hydrogen interstitial defect in amorphous In-Sn-Zn oxide of metal composition In:Sn:Zn = 3:1:2, charge -1, with H bonded to Sn at 1.73 Å, and 2.28 Å from the nearest O by r2SCAN (remark: a learned potential made the glass; this method's wavenumbers just missed their lab check) => highest harmonic vibrational frequency of H 1804 cm⁻¹, Bader charge on H -0.35 e
2H-WSe2 (P63/mmc) with Te on 2.08% of the Se sites (6.7×10²⁰ cm⁻³), bulk layered crystal, periodic array of neutral dopants, at the undoped r2SCAN+rVV10 lattice, no spin-orbit coupling by LAK on r²SCAN+rVV10 geometries (remark: not checked against measurements) => free carriers per dopant in the host bands 0.00
rutile tin dioxide (P4_2/mnm, No. 136), Co incorporated on the Sn sublattice (Co(Sn)), charge -1, spin 2, about D2h symmetry, nucleus: O with 2 Sn at 2.03 to 2.04 Å and 1 Co at 2.04 Å, 2.04 Å from the atom with the most spin, mean of 4 alike by r²SCAN on HSE06 geometries => ¹⁷O quadrupole coupling constant 5.19 MHz, local spin population from Voronoi analysis 0.125 electrons
fluorine interstitial defect in amorphous In-Ga-Zn oxide of metal composition In:Ga:Zn = 2:2:1, mean over sites by DD-PBE0 (remark: a learned potential made the glass; not checked against measurements; a lower hop is often missed; one hop doesn't show how mobile it is) => minimum migration barrier for a single F hop in the -1 charge state 0.85 eV
amorphous form of Ga2O3, O vacancy holding one H (charge 0; as H on metal; the missing O was bonded to 3 Ga; nearest metals Ga at 1.5 Å, Ga at 1.7 Å, Ga at 2.7 Å, Ga at 2.8 Å and Ga at 3.4 Å) by HSE06 (remark: not checked against measurements; a learned potential made the glass) => energy relative to the average of the states with one more and one fewer electron (positive means this form is never stable) 0.69 eV
MoSi2 (molybdenum disilicide) (P6_222, No. 180), C40 structure by r2SCAN => QTAIM atomic charge of Mo surrounded by 10 Si 0.15 e, Bader charge of Si at the site neighbouring 5 Si and 5 Mo -0.07 e
amorphous In-Ga-O with In:Ga = 3:1, O atom (bonded to 3 In at 2.06 to 2.09 Å) (the lower in coupling of 2 such), defect-free, quenched sample 7 by LAK on r²SCAN geometries (remark: such values missed their lab check; a learned potential made the glass) => ¹⁷O NMR quadrupolar coupling parameter C_Q 3.32 MHz
CH3CCH* → CH3CC* + H* on η2-CuAl(001) (Al/Cu-terminated, axis convention b < c < a) by optB88-vdW//rev-vdW-DF2 (remark: not checked against measurements) => reaction energy with each species adsorbed separately 0.75 eV
α-cristobalite SiO2(101) with 4.9 single silanols per nm², reaction O-SiCl3* + N2H4 → O-SiCl2(NHNH2)* + HCl (co-reactant's ligand exchange; following O-H* + SiCl4 → O-SiCl3* + HCl; the grafted Si is bonded to one O of the surface), 1.63 nm² cell by r²SCAN+rVV10 => change in outward dipole moment per cell from the pre-reaction to the post-reaction surface (any gaseous product removed) 0.21 e Å
GaSb (gallium antimonide), Ga-site vacancy (V(Ga)), in its lowest form at each charge by HSE06 (remark: not checked against measurements) => lowest eigenvalue of the elastic dipole tensor in charge state -2, with the Fermi level at the VBM (positive for lattice expansion) -11.8 eV, elastic dipole P_mid (intermediate eigenvalue, positive for outward expansion of the crystal), charge -2, EF = VBM -5.2 eV, P1 in the -2 charge state for EF = Ev (elastic dipole principal values ordered P1 ≥ P2 ≥ P3, positive for dilatation of the crystal) -5.2 eV
loss of one I atom from adsorbed SiClI2 to the Si/Ti-terminated Ti5Si3(0001) surface, leaving SiClI* and I* by harmonic transition-state theory on rev-vdW-DF2 (remark: this method missed its lab check on barriers; the program warned about an electronic state) => lg(k_fwd/s⁻¹) at 200 °C 6.2, lg(k_fwd/s⁻¹) at 300 °C 7.3, lg(k_fwd/s⁻¹) at 400 °C 8.1, log10 of the reverse rate constant in s⁻¹ at 300 °C, per site at unit coverages -5.6
fully CH3-functionalized Si(111), one CH3 per top-layer atom, O atom (bonded to 2 Si of the surface; one of 2 alike) of reacted RuO4 (split into HORu (with H from the slab, on C) and 3 × O (on Si)), coverage 0.87 per nm² by r²SCAN+rVV10 (remark: other products may be lower) => distance from O to the nearest surface Si atom 1.60 Å, longest O–Si bond length to the surface 1.66 Å, vertical distance above the highest heavy atom of the adsorbate-free surface -2.4 Å
β-silicon nitride, defect pair of C incorporated on the Si sublattice and Ti incorporated on the Si sublattice (C(Si)–Ti(Si)), net spin 0 μB at charge 0 and 1 μB at charge -1, in a metastable form at charge -1 by r2SCAN (remark: such values missed their lab check) => emission FWHM at 0 K for electron capture in charge state 0 0.54 eV, FWHM at 0 K of the luminescence from hole capture by a centre of charge -1 0.55 eV
non-crystalline SiC hydrogenated to 42 at.% H (cell formula Si40C44H60), reaction Si-C + CH3OH → Si-OCH3 + H-C of one molecule with one Si-C bond, at one 1.89 Å bond picked as typical, with the attacked Si bonded to 4 C, and the leaving C to 2 H and 2 Si at angles of 105°, 107° and 115° to the bond by transition-state theory on r²SCAN+rVV10 (remark: not checked against measurements; the glass is a bond-switching model; the highest of 2 saddles; rough, as the saddle's unstable mode wasn't resolved; a higher saddle may lie on the way; no tunnelling or back reaction) => log10 prefactor (s⁻¹, incl. ZPE term, 900 °C) 12.0
Mo2C (dimolybdenum carbide) (Pbcn, No. 60), vacancy-assisted Ga migration, on Mo's site, paired with a vacancy of Mo, axes a < c < b, rich limits set by the pure elements or spontaneous vacancies, ignoring other compounds by optB86b-vdW on r²SCAN geometries (remark: the same calculation in r2SCAN missed its lab check; diffusion in real samples may be far faster) => Q with thermal equilibrium vacancies (Mo-rich limit) 5.24 eV, Q with thermal equilibrium vacancies (C-rich limit) 4.96 eV
BAs (boron arsenide) (F-43m, No. 216), in uniaxial strain normal to (100), lateral lattice held by RPBE => σ_true at 36% tensile strain 44.1 GPa, σ_true at 39% tensile strain 42.6 GPa
bare W(110), C atom (bonded to 2 C and N, and to W of the surface; C-C 1.42 to 1.46 Å, C-N 1.44 Å, C-surface W 2.43 Å) of intact adsorbed benzotriazole, coverage 0.88 per nm² by r²SCAN ΔSCF on r²SCAN+rVV10 geometries (remark: its lab check passed, but had no case like this) => EB(C 1s) (EF = 0, calibrated to one experimental line) 285.78 eV
BaZrO3 (Pm-3m), cubic perovskite structure, in tension along [100], other stresses relaxed by r2SCAN => [010] lateral strain at a longitudinal tensile strain of 1% -0.2 %, [010] lateral strain at a longitudinal tensile strain of 2.5% -0.5 %
Ir(acac)3 adsorbed on Ir(211) precovered with 5.5 CH3 per nm², 1.82 nm² cell, acac: acetylacetonate by rev-vdW-DF2 (remark: this method missed its lab check on clean surfaces) => surface binding energy of the adsorbate, Eb (negative if bound) -1.04 eV, adsorption energy difference from the bare surface (positive if weaker) 2.18 eV
HfO2:Nd (Pca2₁, 6.25% cation-site substitution, 1.56% of O sites vacant for charge balance), (001) film at -2% biaxial strain, one quasi-random Hf30Nd2O63 cell, lowest unconstrained path found for polarization reversal in 32 formula units by r²SCAN+rVV10 (remark: not checked against measurements) => polarization reversal barrier 30.1 meV per formula unit
pristine Pt(111), ordered monolayer of the carboxylic acid C9H18O2 (R-COOH → RCOO* + ½ H2, R = octyl) by optB88-vdW on rev-vdW-DF2 geometries (remark: not checked against measurements; a small difference, which magnifies errors) => ΔE_rxn per additional molecule for a coverage change from 3.75 to 4.28 nm⁻² (exothermic if negative) -1.3 eV, ΔE_rxn per additional molecule for a coverage change from 4.28 to 5.00 nm⁻² (exothermic if negative) -1.3 eV
aqueous conversion of [Y(C3H3O4)(H2O)7]²⁺ (square antiprismatic, singlet, ligand bound by 1 carboxyl O, protonated at carboxyl O) to [Y(C3H3O4)(H2O)8]²⁺ (tricapped trigonal prismatic, singlet, ligand bound by 1 carboxyl O, protonated at carboxyl O), balanced by liquid water; ligand, in any protonation state: malonate by LC-ωPBE-D3(BJ)/SMD//B3LYP-D4 with no outer waters (remark: not checked against measurements) => change in standard Gibbs free energy at 25 °C 27.8 kJ mol⁻¹
amorphous In-Ga-Zn-O (In:Ga:Zn = 1:4:1), O atom (bonded to 1 In and 3 Ga; 3.70 Å from the defect) at interstitial H (charge -1; as H on metal; nearest metals Ga at 1.5 Å, Ga at 2.6 Å, Ga at 2.6 Å, In at 2.9 Å and Zn at 3.2 Å) by r2SCAN (remark: not checked against measurements; a learned potential made the glass; usually not the lowest form at this charge; includes a lasting rearrangement of the glass; without the cell's charged background, about 0.2 eV higher per unit of positive charge; with the core hole its sign may differ) => O 1s BE shift (initial state only) vs. mean O BE of the defect-free film 0.22 eV, O 1s binding energy shift in the initial-state approximation, relative to the same atom without the defect -0.09 eV
YAl3N4 (Cm, No. 8), Cd incorporated on the Al sublattice (Cd(Al)), an ordered alloy, on the 2a site with 4 N neighbours at a mean 1.96 Å by DD-RSH-CAM => distance between Cd and its nearest neighbor N in the +1 charge state 2.22 Å, off-centre displacement of the Cd atom at charge +1 0.16 Å, distance between Cd and its nearest neighbor N in the 0 charge state 2.21 Å, off-centre displacement of the Cd atom at charge 0 0.19 Å, distance between Cd and its nearest neighbor N in the -1 charge state 2.24 Å, off-centre displacement of the Cd atom at charge -1 0.06 Å